Calculated properties

* lithium indium telluride (P-3m1): PBEsol elastic modulus C44 11.04 GPa, νH 0.316, polycrystalline longitudinal sound velocity 3.056 km/s, polycrystalline transverse sound velocity 1.584 km/s, θD from elastic constants 177.8 K
* Al2NP (P-4m2): LDA elastic modulus C44 87.04 GPa, νH 0.297, empirically estimated Vickers hardness 9.200 GPa, polycrystalline longitudinal sound velocity 8.626 km/s, polycrystalline transverse sound velocity 4.638 km/s, θD from elastic constants 632.2 K
* Ti4AuAg (P4/mmm): MACE-MPA-0 (machine-learned potential) elastic modulus C44 76.77 GPa, νH 0.339, polycrystalline longitudinal sound velocity 4.861 km/s, polycrystalline transverse sound velocity 2.397 km/s, θD from elastic constants 310.6 K
* Ta2Mo3Ni (R-3m): PET-OMat-S (machine-learned potential) elastic modulus C44 62.33 GPa, max. Γ phonon freq. (computed cell) 336.4 1/cm, νH 0.360, polycrystalline longitudinal sound velocity 4.967 km/s, polycrystalline transverse sound velocity 2.321 km/s, θD from elastic constants 308.5 K
* Ta2WCu (Fm-3m): PBEsol elastic modulus C44 99.92 GPa, νH 0.368, polycrystalline longitudinal sound velocity 4.420 km/s, polycrystalline transverse sound velocity 2.023 km/s, θD from elastic constants 270.3 K
* chalcopyrite copper indium sulfide: PET-OMAD-S (machine-learned potential) elastic modulus C44 34.74 GPa, νH 0.360, polycrystalline longitudinal sound velocity 4.594 km/s, polycrystalline transverse sound velocity 2.147 km/s, θD from elastic constants 261.9 K [observed: Debye temperature 264 K (chalcopyrite)]
* GaAlPSb (P-4m2): PET-MAD-S 1.6+D3(BJ) (machine-learned potential) elastic modulus C44 46.63 GPa, νH 0.264, empirically estimated Vickers hardness 5.478 GPa, polycrystalline longitudinal sound velocity 5.131 km/s, polycrystalline transverse sound velocity 2.907 km/s, θD from elastic constants 333.1 K
* CsNaCdS2 (I-4m2): SevenNet-0 (machine-learned potential) elastic modulus C44 5.05 GPa, νH 0.308, polycrystalline longitudinal sound velocity 2.959 km/s, polycrystalline transverse sound velocity 1.559 km/s, θD from elastic constants 168.7 K
* Al2SnSe (I-42d): PET-OMat-S (machine-learned potential) elastic modulus C44 28.93 GPa, max. Γ phonon freq. (computed cell) 328.0 1/cm, νH 0.273, polycrystalline longitudinal sound velocity 4.509 km/s, polycrystalline transverse sound velocity 2.521 km/s, θD from elastic constants 276.1 K
* TiSi3C4 (R3m): PET-MAD-S 1.6 (machine-learned potential) elastic modulus C44 86.05 GPa, νH 0.233
* Ag2TeI6 (R-3): PET-OMat-S+D3(BJ) (machine-learned potential) elastic modulus C44 7.12 GPa, νH 0.305
* ordered TlAlSe0.5Te1.5 (P3m1): rVV10 elastic modulus C44 8.04 GPa, νH 0.293
* ordered Hg0.25Zn0.75S0.75Se0.25 (P3m1): PET-OMAD-S (machine-learned potential) elastic modulus C44 22.81 GPa, νH 0.328, polycrystalline longitudinal sound velocity 4.284 km/s, polycrystalline transverse sound velocity 2.169 km/s, θD from elastic constants 260.6 K
* Be4Zn4S7Se (P3m1): PET-OMat-S (machine-learned potential) elastic modulus C44 37.16 GPa, νH 0.262, polycrystalline longitudinal sound velocity 6.112 km/s, polycrystalline transverse sound velocity 3.472 km/s, θD from elastic constants 441.0 K
* Ti2MoAu (P4/mmm): HSE06 elastic modulus C44 -7.39 GPa
* PdCo2Sn4 (R-3m): SevenNet-0 (machine-learned potential) elastic modulus C44 43.96 GPa, νH 0.372, polycrystalline longitudinal sound velocity 4.303 km/s, polycrystalline transverse sound velocity 1.944 km/s, θD from elastic constants 242.8 K
* YMgRh2Ge2 (P-3m1): PET-OMat-S (machine-learned potential) elastic modulus C44 53.51 GPa, νH 0.282, polycrystalline longitudinal sound velocity 5.009 km/s, polycrystalline transverse sound velocity 2.760 km/s, θD from elastic constants 351.1 K
* Cd4BeSeTe4 (R3m): PET-OMat-S (machine-learned potential) elastic modulus C44 13.72 GPa, νH 0.329, polycrystalline longitudinal sound velocity 3.309 km/s, polycrystalline transverse sound velocity 1.669 km/s, θD from elastic constants 175.0 K
* SrSiAs2 (I-42d): PET-OMat-S (machine-learned potential) elastic modulus C44 16.88 GPa, νH 0.329, polycrystalline longitudinal sound velocity 3.920 km/s, polycrystalline transverse sound velocity 1.979 km/s, θD from elastic constants 223.1 K
* Zr5VN6 (P-3m1): PET-OMAD-S (machine-learned potential) (remark: not the ground state) elastic modulus C44 179.8 GPa, νH 0.276, polycrystalline longitudinal sound velocity 7.625 km/s, polycrystalline transverse sound velocity 4.243 km/s, θD from elastic constants 628.5 K
* LiLaCoAl2 (P4/mmm): SevenNet-l3i5 (machine-learned potential) elastic modulus C44 26.08 GPa, νH 0.339, polycrystalline longitudinal sound velocity 4.647 km/s, polycrystalline transverse sound velocity 2.294 km/s, θD from elastic constants 287.4 K
* Sc3PtZn2 (P-3m1): PET-OMat-S (machine-learned potential) elastic modulus C44 33.32 GPa, νH 0.315, polycrystalline longitudinal sound velocity 4.582 km/s, polycrystalline transverse sound velocity 2.379 km/s, θD from elastic constants 300.2 K
* K2NiBr5 (I4mm): r²SCAN elastic modulus C44 2.50 GPa, maximum spin magnetic moment on a single atom 0.927 Bohr magnetons, νH 0.377, polycrystalline longitudinal sound velocity 2.416 km/s, polycrystalline transverse sound velocity 1.073 km/s, θD from elastic constants 113.3 K
* Y2SnAlC (P4/mmm): PET-OMat-S (machine-learned potential) elastic modulus C44 56.35 GPa, νH 0.286, polycrystalline longitudinal sound velocity 5.061 km/s, polycrystalline transverse sound velocity 2.771 km/s, θD from elastic constants 336.8 K
* ScPd2Al3 (P6/mmm): PET-OMat-S (machine-learned potential) elastic modulus C44 60.90 GPa, νH 0.286, polycrystalline longitudinal sound velocity 5.938 km/s, polycrystalline transverse sound velocity 3.248 km/s, θD from elastic constants 419.9 K
* ordered Rb0.5Na0.5InSi (P4mm): PET-MAD-S 1.6 (machine-learned potential) elastic modulus C44 11.95 GPa, νH 0.266, polycrystalline longitudinal sound velocity 3.202 km/s, polycrystalline transverse sound velocity 1.807 km/s, θD from elastic constants 195.8 K
* TlCdInI6 (P312): MACE-MPA-0 (machine-learned potential) elastic modulus C44 3.63 GPa, max. Γ phonon freq. (computed cell) 124.8 1/cm, νH 0.359, polycrystalline longitudinal sound velocity 1.679 km/s, polycrystalline transverse sound velocity 0.787 km/s, θD from elastic constants 74.11 K
* BaTeSe2 (P4mm): WC elastic modulus C44 11.25 GPa, νH 0.284, polycrystalline longitudinal sound velocity 3.516 km/s, polycrystalline transverse sound velocity 1.931 km/s, θD from elastic constants 204.4 K
* Ta2Zr2MoP5 (P-6m2): PET-OMat-S (machine-learned potential) elastic modulus C44 141.2 GPa, νH 0.246, polycrystalline longitudinal sound velocity 6.021 km/s, polycrystalline transverse sound velocity 3.496 km/s, θD from elastic constants 452.7 K
* In2AlP2As (I-4m2): PET-OMat-S (machine-learned potential) elastic modulus C44 42.45 GPa, νH 0.275, empirically estimated Vickers hardness 4.948 GPa, polycrystalline longitudinal sound velocity 4.957 km/s, polycrystalline transverse sound velocity 2.760 km/s, θD from elastic constants 311.6 K
* ordered Cd0.6Zn0.4S0.6Se0.4 (R3m): PET-OMat-S (machine-learned potential) elastic modulus C44 17.84 GPa, νH 0.328, polycrystalline longitudinal sound velocity 4.128 km/s, polycrystalline transverse sound velocity 2.088 km/s, θD from elastic constants 238.0 K
* Lu2ZnTiO6 (R-3): SevenNet-0 (machine-learned potential) elastic modulus C44 48.08 GPa, νH 0.308, polycrystalline longitudinal sound velocity 5.046 km/s, polycrystalline transverse sound velocity 2.658 km/s, θD from elastic constants 386.7 K